DFT results

Within LAK on r2SCAN geometries, an H atom (neighbours Ga at 1.70 Å (which has 5 O), Ga at 1.77 Å (5 O); nearest O at 2.20 and 2.30 Å) at an O vacancy with one H 3.7 Å away (charge 0; as H on metal; the missing O was bonded to 3 Ga; the metals nearest to the vacant site are Ga at 1.5 Å, Zn at 2.1 Å, Ga at 2.6 Å, Ga at 3.1 Å and In at 4.0 Å) in amorphous phase of In-Ga-Zn-O with 1:4:1 cation stoichiometry (remark: not checked against measurements; a learned potential made the glass; this form is never the stable one in HSE06) is found to have an A_iso(¹H) of 10.7 MHz, a smallest-magnitude eigenvalue of the ¹H hyperfine matrix of 8.9 MHz, a middle eigenvalue of the ¹H hyperfine matrix (ordered by magnitude) of 10.2 MHz and a principal hyperfine parameter Aii of ¹H (largest in magnitude) of 13.1 MHz.
Within LAK on r2SCAN geometries, an H atom (neighbours Zn at 1.57 Å (which has 3 O), Zn at 1.80 Å (3 O); nearest O at 2.19 and 2.84 Å) at an O vacancy holding one H (charge 0; as H on metal; the missing O was bonded to 2 In and 1 Zn; nearest metals In at 1.9 Å, In at 2.1 Å, Zn at 2.1 Å, Ga at 3.3 Å and Zn at 3.4 Å) in melt-quenched amorphous InGaZnO4 (quench rate 3 K/ps) (remark: not checked against measurements; a learned potential made the glass; it may ionize in a larger cell; this form is never the stable one in HSE06) is found to have an A_iso(¹H) of 76.9 MHz, a smallest-magnitude eigenvalue of the ¹H hyperfine matrix of 72.4 MHz, a middle eigenvalue of the ¹H hyperfine matrix (ordered by magnitude) of 73.1 MHz and a principal hyperfine parameter Aii of ¹H (largest in magnitude) of 85.3 MHz.
Within LAK on r2SCAN geometries, an H atom (neighbours Ga at 1.64 Å (which has 4 O), In at 2.16 Å (5 O); nearest O at 2.61 and 2.66 Å) at an O vacancy holding one H (charge 0; as H on metal; the missing O was bonded to 3 In and 1 Ga; nearest metals Ga at 1.8 Å, In at 2.3 Å, In at 2.5 Å, In at 2.8 Å and In at 3.5 Å) in amorphous phase of In-Ga-Zn-O with 10:1:1 cation stoichiometry (remark: not checked against measurements; a learned potential made the glass; it may ionize in a larger cell; this form is never the stable one in HSE06) is found to have an A_iso(¹H) of 23.9 MHz, a smallest-magnitude eigenvalue of the ¹H hyperfine matrix of 21.3 MHz, a middle eigenvalue of the ¹H hyperfine matrix (ordered by magnitude) of 22.1 MHz and a principal hyperfine parameter Aii of ¹H (largest in magnitude) of 28.3 MHz.
An H atom (neighbours Ga at 1.56 Å (which has 2 O); nearest O at 2.41 and 2.59 Å) at an O vacancy with one H 2.1 Å away (charge 0; as H on metal; the missing O was bonded to 3 Ga; the metals nearest to the vacant site are Ga at 1.1 Å, Ga at 1.8 Å, Ga at 3.0 Å, Ga at 3.5 Å and Ga at 3.7 Å) in amorphous Ga2O3 was studied in r2SCAN meta-GGA (remark: not checked against measurements; a learned potential made the glass; this form is never the stable one in HSE06), where its A_iso(¹H) equals 319 MHz, its smallest-magnitude eigenvalue of the ¹H hyperfine matrix equals 316 MHz, its middle eigenvalue of the ¹H hyperfine matrix (ordered by magnitude) equals 319 MHz and its principal hyperfine parameter Aii of ¹H (largest in magnitude) equals 321 MHz.